{"formula": "bare Ta(110)", "case": "surface Ta atom (bonded to 10 Ta, and to 2 C of the adsorbate; 0.1 Å above the adsorbate-free surface's top heavy atom) beside reacted GaMe3 (split into CH3Ga (on Ta) and 2 × CH3 (on Ta)), coverage 0.81 per nm²", "xc": "r2SCAN ΔSCF on r2SCAN+rVV10 geometries", "remark": "its lab check passed, but had no case like this; other products may be lower", "core-level Ta 4f7/2 binding energy (from the Fermi level, calibrated to one measured line) [eV]": 22.13, "core-level Ta 4f7/2 binding-energy shift (relative to the substrate's own line) [eV]": 0.57, "initial-state part of the Ta 4f7/2 shift (relative to the substrate's own line) [eV]": 0.64, "final-state (screening) part of the Ta 4f7/2 shift (relative to the substrate's own line) [eV]": -0.07}
{"formula": "θ-TaN(0001), with a full layer of NH in the places of the next N", "case": "Ta atom (in Cl3Ta; bonded to 3 Cl, and to 3 N of the surface) of the adsorbed product of the step N-TaCl4* + H → N-TaCl3* + HCl (earlier: TaCl5 binds at N-H and loses Cl as HCl), coverage 1.12 per nm²", "xc": "r2SCAN ΔSCF on r2SCAN+rVV10 geometries", "remark": "its lab check passed, but had no case like this; an idealized termination; the program warned about the relaxation's electronic state; the slab is probably too thin, so it may be 0.4 eV off; its calibration, in a metal, may not carry over; the product may have lower forms; less sure for a transition metal in a compound", "core-level Ta 4f7/2 binding energy (from the Fermi level, calibrated to one measured line) [eV]": 24.47}